Calculated properties

* IrInSi3P4 in No. 1, (01-1) face: r2SCAN (remark: may be polar) E_surf 1.25 J/m^2
* barium iron titanium oxide (Ba2FeTiO6) in No. 139, (111) face: r2SCAN E_surf 0.89 J/m^2
* chalcopyrite zinc germanium nitride, (116) face: r2SCAN (remark: may be polar) E_surf 2.37 J/m^2
* silver iodide (AgI) in No. 129, (103) face: r2SCAN+rVV10 (remark: perhaps lowered by a distortion) E_surf 0.24 J/m^2
* L10 MnGa in No. 123, (101) face: r2SCAN E_surf 1.14 J/m^2
* TaNb38O40 in P1, (2-10) surface: r2SCAN E_surf 1.67 J/m^2
* lead yttrium indium oxide (PbY8In7O24) in No. 2, (-111) face: r2SCAN E_surf 1.18 J/m^2
* Ba5Sr7Sc2In2Ir4O24 in P2, (010) surface: r2SCAN E_surf 0.82 J/m^2
* scandium hafnium nitride (Sc2Hf3N6) in No. 12, (10-1) face: r2SCAN E_surf 1.34 J/m^2
* palladium hafnium oxide (PdHf7O16) in No. 1, (010) face: r2SCAN E_surf 1.52 J/m^2
* Sc5Zr2Ta3Os10 intermetallic in No. 139, (118) face: r2SCAN E_surf 2.93 J/m^2
* LiBiCuSbS4 in No. 31, (105) face: r2SCAN+D4 E_surf 0.42 J/m^2
* strontium zinc aluminum silicide (Sr4Zn3Al3Si17) in No. 161, (10-10) face: r2SCAN (remark: perhaps lowered by a distortion) E_surf 0.87 J/m^2
* strontium orthosilicate (Sr2SiO4) in No. 62, (010) face: r2SCAN (remark: may be polar) E_surf 1.66 J/m^2
* ScPd2 intermetallic in No. 139, (112) face: r2SCAN E_surf 1.38 J/m^2
* Ni3Ga3Ge2 in R3m, (0001) surface, no spin: r2SCAN E_surf 1.19 J/m^2